Formula  Symmetry  Case  Functional  Calculated band gap E_g [eV]
monoclinic Sr2PdZnSi6  Cm  at 10 GPa  PBE  0.00